First-principles data

DFT-PBEsol predicts that wurtzite-structure AlN with 16.7% of its cation sites occupied by Gd (single-domain (0001) epitaxial film, +1% biaxial strain, alloy modeled by one Al40Gd8N48 SQS) (remark: not checked against measurements) has an e33 piezoelectric coefficient of 1.92 C/m², an e31 piezoelectric coefficient of -0.68 C/m², an e15 piezoelectric coefficient of -0.34 C/m² and an effective piezoelectric stress coefficient e31,f of a clamped film of -1.51 C/m². r2SCAN+rVV10 gives ZrO2:Si (polar orthorhombic, Pca2_1) with Si on 6.25% of cation sites and 1.56% of O sites vacant, the vacancies uncompensated (σ = 0, Zr30Si2O63 SQS (one configuration), monodomain, direction 1 = longest axis, direction 3 = +P defined from the fluorite structure) (remark: not checked against measurements) an e33 piezoelectric coefficient of -1.59 C/m², an e31 piezoelectric coefficient of -1.35 C/m², an e32 piezoelectric coefficient of -1.35 C/m², an e15 piezoelectric coefficient of -0.18 C/m² and an e24 piezoelectric coefficient of 0.79 C/m². DFT-HSE06 predicts that wurtzite-structure AlN with 25% of its cation sites occupied by La (unstressed single-domain crystal, disorder represented by a single Al36La12N48 quasirandom cell) (remark: not checked against measurements) has an e33 piezoelectric coefficient of 1.12 C/m², an e31 piezoelectric coefficient of -0.70 C/m², an e15 piezoelectric coefficient of -0.59 C/m² and an effective piezoelectric stress coefficient e31,f of a clamped film of -1.11 C/m². r2SCAN+rVV10 predicts that wurtzite-structure GaN with 8.33% of its cation sites occupied by Dy (unstressed single-domain crystal, disorder represented by a single Ga44Dy4N48 quasirandom cell) (remark: not checked against measurements) has an e33 piezoelectric coefficient of 1.07 C/m², an e31 piezoelectric coefficient of -0.50 C/m², an e15 piezoelectric coefficient of -0.31 C/m² and an effective piezoelectric stress coefficient e31,f of a clamped film of -0.85 C/m². DFT (LDA) gives ZrO2 doped with 12.5% Ta (cation-site basis) in the polar orthorhombic Pca2_1 phase, with 3.12% cation vacancies (cation-site basis) as charge compensation (σ = 0, Zr27Ta4O64 SQS (one configuration), monodomain, direction 1 = longest axis, direction 3 = +P defined from the fluorite structure) (remark: not checked against measurements) an e33 piezoelectric coefficient of -2.03 C/m², an e31 piezoelectric coefficient of -1.35 C/m², an e32 piezoelectric coefficient of -1.70 C/m², an e15 piezoelectric coefficient of -0.16 C/m² and an e24 piezoelectric coefficient of 0.88 C/m². DFT (LDA) gives AlN (wurtzite), Be content 12.5% and Sn content 12.5% of cation sites (unstressed single-domain crystal, disorder represented by a single Al36Be6Sn6N48 quasirandom cell) (remark: not checked against measurements) an e33 piezoelectric coefficient of 1.69 C/m², an e31 piezoelectric coefficient of -0.67 C/m², an e15 piezoelectric coefficient of -0.37 C/m² and an effective piezoelectric stress coefficient e31,f of a clamped film of -1.23 C/m². r2SCAN+rVV10 gives GaN (wurtzite), Ca content 33.3% and Ta content 16.7% of cation sites (unstressed single-domain crystal, disorder represented by a single Ga24Ca16Ta8N48 quasirandom cell) (remark: not checked against measurements; functionals disagree widely) an e33 piezoelectric coefficient of 1.36 C/m². r2SCAN+rVV10 predicts that layered Al-doped Pca2₁ HfO2, Al on 12.5% of cation sites filling adjacent cation planes ⊥ b in turn, with compensating vacancies on 3.12% of O sites (at zero stress, Hf28Al4O62 supercell without domain walls, tensor axes: 1 long axis, 3 along P (P = 0 in fluorite)) (remark: not checked against measurements) has an e33 piezoelectric coefficient of -1.45 C/m², an e31 piezoelectric coefficient of -1.37 C/m², an e32 piezoelectric coefficient of -1.25 C/m², an e15 piezoelectric coefficient of -0.33 C/m² and an e24 piezoelectric coefficient of 0.46 C/m². DFT-PBEsol gives wurtzite-structure GaN with 16.7% of its cation sites occupied by In (single-domain (0001) epitaxial film, -1% biaxial strain, alloy modeled by one Ga40In8N48 SQS) (remark: not checked against measurements) an e33 piezoelectric coefficient of 0.72 C/m², an e31 piezoelectric coefficient of -0.56 C/m², an e15 piezoelectric coefficient of -0.37 C/m² and an effective piezoelectric stress coefficient e31,f of a clamped film of -0.76 C/m². DFT-r2SCAN gives wurtzite-structure AlN with 6.25% cation-site occupancy by hafnium and 2.08% charge-compensating metal-site vacancies (single-domain (0001) epitaxial film, +3% biaxial strain, alloy modeled by one Al44Hf3N48 SQS) (remark: not checked against measurements) an e33 piezoelectric coefficient of 2.45 C/m², an e31 piezoelectric coefficient of -0.40 C/m², an e15 piezoelectric coefficient of -0.11 C/m² and an effective piezoelectric stress coefficient e31,f of a clamped film of -1.49 C/m². DFT (LDA) gives wurtzite-structure Al0.75Sc0.25N with 12.5% cation-site occupancy by zirconium and 4.17% charge-compensating metal-site vacancies (unstressed single-domain crystal, disorder represented by a single Al28Sc12Zr6N48 quasirandom cell) (remark: not checked against measurements) an e33 piezoelectric coefficient of 3.36 C/m², an e31 piezoelectric coefficient of -0.73 C/m², an e15 piezoelectric coefficient of -0.18 C/m² and an effective piezoelectric stress coefficient e31,f of a clamped film of -3.21 C/m². DFT-PBEsol predicts that ZrO2:Sc (Pca2₁, 6.25% cation-site substitution, 1.56% of O sites vacant for charge balance) (Zr30Sc2O63 SQS (one configuration), (001) film, in-plane strain -3% biaxial, single domain, long axis labelled 1, polarization axis labelled 3 with its sense taken from the fluorite parent) (remark: not checked against measurements; functionals disagree widely) has an e33 piezoelectric coefficient of -0.30 C/m².